Within GGA-PBE, orthorhombic ordered Hf0.25Ti0.75O2 (space group Cmmm) is found to have a longest Hf–X distance (X = first-shell neighbor) of 2.083 angstrom.
orthorhombic HfNbTi2Si4 (space group Pmmm) ((100) in-plane biaxial strain of -1.6%) was studied in GGA-PBEsol, where its longest Hf–X distance (X = first-shell neighbor) equals 2.866 angstrom and its strain perpendicular to the (100) plane equals 1.615 %.